Computed values

Q: What does DFT-PBEsol give for the V_Ca^{0} defect (14-fold site) in trigonal In2Au3PdCa2 [P3m1, No. 156] (32-atom cell)?
A: The average DOS within approximately ±0.4 eV of the Fermi level is 0.435 states/eV per atom.

Q: What does DFT-r2SCAN give for the W_Rh^{0} defect (next to 12 Rh) in cubic Rh7W [Fm-3m, No. 225] (32-atom cell)?
A: The average DOS within approximately ±0.4 eV of the Fermi level is 0.972 states/eV per atom.

Q: What does DFT (LDA) give for the Ca_Ga^{0} defect (4-fold site) in tetragonal SnGa3Ir4Ca2 [P-4m2, No. 115] (30-atom cell)?
A: The average DOS within approximately ±0.4 eV of the Fermi level is 0.398 states/eV per atom.

Task: estimate the DFT (LDA) result for BaNi3Zn2 [P6/mmm].
Answer: average DOS within approximately ±0.4 eV of the Fermi level 0.526 states/eV per atom

Task: estimate the DFT-HSE06 result for the V_Rh^{0} defect (13-fold site) in tetragonal Rh3Hf2Y [P4/mmm, No. 123] (24-atom cell).
Answer: average DOS within approximately ±0.4 eV of the Fermi level 0.538 states/eV per atom

Q: What does DFT-PBEsol give for rhombohedral HgRhPd3La [R3m, No. 160]?
A: The average DOS within approximately ±0.4 eV of the Fermi level is 0.753 states/eV per atom and the enthalpy of mixing ΔH_mix from the F-43m end members LaPd4Hg and LaRh4Hg is 27.00 meV/atom.

Q: What does r²SCAN+rVV10 give for ZrIrP [P31m]?
A: The average DOS within approximately ±0.4 eV of the Fermi level is 0.519 states/eV per atom.

Task: estimate the rev-vdW-DF2 result for monoclinic SbAsP6 [Pm, No. 6].
Answer: average DOS within approximately ±0.4 eV of the Fermi level 0.214 states/eV per atom and enthalpy of mixing ΔH_mix from the R3m end members AsP3 and SbP3 4.863 meV/atom

Q: What does DFT-r2SCAN give for the V_Ca^{0} defect (20-fold site) in monoclinic Ga2Cu7Ca3 [C2/m, No. 12] (36-atom cell)?
A: The average DOS within approximately ±0.4 eV of the Fermi level is 0.435 states/eV per atom.

Task: estimate the vdW-DF result for tetragonal Ga4V2Mg [I4/mmm, No. 139].
Answer: average DOS within approximately ±0.4 eV of the Fermi level 0.573 states/eV per atom

Q: What does DFT-r2SCAN give for the V_Au^{0} defect in hexagonal AuYSi [P6_3mc, No. 186] (24-atom cell)?
A: The average DOS within approximately ±0.4 eV of the Fermi level is 0.367 states/eV per atom.

Task: estimate the GAM result for trigonal VNb4C2N3 [P3m1, No. 156].
Answer: average DOS within approximately ±0.4 eV of the Fermi level 0.526 states/eV per atom

Q: What does r²SCAN-L give for neutral vanadium on the tungsten site in rhombohedral WV3Zr2 [R-3m, No. 166] (24-atom cell)?
A: The average DOS within approximately ±0.4 eV of the Fermi level is 1.606 states/eV per atom.

Q: What does DFT-PBEsol give for the Se_Te defect in trigonal NiHf6Te2 [P31m, No. 157] (1 in 6)?
A: The average DOS within approximately ±0.4 eV of the Fermi level is 0.636 states/eV per atom.

Task: estimate the DFT-HSE06 result for the Sr_i^{0} defect in tetragonal Ru2SrGeAs [I4mm, No. 107] (25-atom cell).
Answer: average DOS within approximately ±0.4 eV of the Fermi level 0.295 states/eV per atom

Q: What does DFT-r2SCAN give for tetragonal Mg2Hg2S3Te [P4mm, No. 99]?
A: The average DOS within approximately ±0.4 eV of the Fermi level is 0.150 states/eV per atom.

Task: estimate the DFT-PBEsol result for V substituting for W (site 2 of 3) in W7Mo5 [Cmmm] (1 in 14).
Answer: average DOS within approximately ±0.4 eV of the Fermi level 0.547 states/eV per atom

Task: estimate the optB88-vdW result for triclinic Cr10WRe [P-1, No. 2].
Answer: average DOS within approximately ±0.4 eV of the Fermi level 0.881 states/eV per atom

Task: estimate the DFT-r2SCAN result for Fe substituting for Cu in TaNb4Cu4Si4 [I4/m] (1 in 8).
Answer: average DOS within approximately ±0.4 eV of the Fermi level 0.363 states/eV per atom, spin polarization around the Fermi energy -13.00 %, cell spin magnetic moment 2.815 μB and largest on-site spin moment 2.551 μB

Task: estimate the DFT-HSE06 result for the Ba_i^{0} defect in rhombohedral AlPt6Ba2P [R-3m, No. 166] (30-atom cell).
Answer: average DOS within approximately ±0.4 eV of the Fermi level 0.242 states/eV per atom

Q: What does HISS give for Au7Ag2In2 [C2/m]?
A: The average DOS within approximately ±0.4 eV of the Fermi level is 0.235 states/eV per atom.

Q: What does r²SCAN-L give for a neutral Mn vacancy (site 1 of 2) in Mn4GeS8 [R-3m] (26-atom cell)?
A: The average DOS within approximately ±0.4 eV of the Fermi level is 0.377 states/eV per atom, the spin polarization around the Fermi energy is -10.88 %, the cell spin magnetic moment is 20.47 μB and the largest on-site spin moment is 3.839 μB.

Q: What does MS0 give for the Co_Ni defect (site 2 of 2) in rhombohedral Ni3TiSi8 [R-3m, No. 166] (1 in 12)?
A: The average DOS within approximately ±0.4 eV of the Fermi level is 0.329 states/eV per atom.

Task: estimate the DFT-HSE06 result for a neutral Ru vacancy in MgRuAs [P4/nmm] (24-atom cell).
Answer: average DOS within approximately ±0.4 eV of the Fermi level 0.367 states/eV per atom

Q: What does DFT-PBEsol give for orthorhombic AuUCsSe3 [Cmcm, No. 63]?
A: The average DOS within approximately ±0.4 eV of the Fermi level is 1.018 states/eV per atom, the spin polarization around the Fermi energy is 99.11 % and the largest on-site spin moment is 1.915 μB.

Q: What does DFT-HSE06 give for the Sr_Mg^{0} defect in rhombohedral Sn2Ag2Mg2Sr [R-3m, No. 166] (28-atom cell)?
A: The average DOS within approximately ±0.4 eV of the Fermi level is 0.214 states/eV per atom.

Q: What does DFT-r2SCAN give for tetragonal IrBa3O7 [P4/mbm, No. 127] (remark: doubtful)?
A: The average DOS within approximately ±0.4 eV of the Fermi level is 0.521 states/eV per atom.

Q: What does SCAN give for monoclinic Ti6N5 [C2/m, No. 12]?
A: The average DOS within approximately ±0.4 eV of the Fermi level is 0.401 states/eV per atom.

Task: estimate the DFT-r2SCAN result for orthorhombic RuTaBa2O6 [Cmmm, No. 65].
Answer: average DOS within approximately ±0.4 eV of the Fermi level 0.154 states/eV per atom, spin polarization around the Fermi energy -48.46 % and largest on-site spin moment 0.652 μB

Q: What does DFT-PBEsol give for rhombohedral PdIr2Y4 [R-3m, No. 166]?
A: The average DOS within approximately ±0.4 eV of the Fermi level is 0.520 states/eV per atom.

Q: What does HSE06+D3(BJ) give for the P_Te defect (site 1 of 2) in monoclinic PtSnS3Te [Cm, No. 8] (1 in 4)?
A: The average DOS within approximately ±0.4 eV of the Fermi level is 0.130 states/eV per atom.

Q: What does DFT-PBEsol give for the Bi_Sb defect in rhombohedral YLaSbTe [R3m, No. 160] (1 in 7)?
A: The average DOS within approximately ±0.4 eV of the Fermi level is 0.446 states/eV per atom.